Simulation summary

compound & symmetry & case & method & remark & result \\
\hline
A15 Nb₃Ga & - & - & GGA-PBEsol & - & mean density of states in a window of roughly ±0.4 eV centred on E_F 1.281 states/eV per atom \\
trigonal InBSbAs & No. 156 & neutral antisite arsenic on the antimony sublattice (As_Sb), 36-site supercell & GGA-PBE & - & mean density of states in a window of roughly ±0.4 eV centred on E_F 0.103 states/eV per atom \\
trigonal Ga₃AlN₂P₂ & No. 156 & germanium at the nitrogen position (Ge_N) (next to 1 Al and 3 Ga), 1 out of 8 & PBE+D3(BJ) & - & mean density of states in a window of roughly ±0.4 eV centred on E_F 0.144 states/eV per atom \\
LiYGa4 & P-6m2 & - & rSCAN & - & mean density of states in a window of roughly ±0.4 eV centred on E_F 0.100 states/eV per atom \\
monoclinic MoWPt₄NiSi₅ & No. 6 & - & LAK & - & mean density of states in a window of roughly ±0.4 eV centred on E_F 0.392 states/eV per atom \\
orthorhombic VNbO₄ & No. 44 & fluorine at the oxygen position (F_O) (next to 1 Nb and 2 V), 25% F doping & GGA-PBEsol & doubtful: the average over energy may be far from the value at the Fermi level itself, and can even change the other way & mean density of states in a window of roughly ±0.4 eV centred on E_F 0.289 states/eV per atom; spin polarization P close to the Fermi level 33.94 % \\
fluorite-type CoSi₂ & No. 225 & palladium at the cobalt position (Pd_Co), 25% Pd doping & GGA-PBE & - & mean density of states in a window of roughly ±0.4 eV centred on E_F 0.331 states/eV per atom \\
trigonal TaNbCo₄ & No. 164 & zirconium at the tantalum position (Zr_Ta), 25% Zr doping & revPBE & - & mean density of states in a window of roughly ±0.4 eV centred on E_F 1.448 states/eV per atom; spin polarization P close to the Fermi level -11.30 %; total magnetization of the cell 8.64 μ_B; maximum local spin moment 0.935 μ_B \\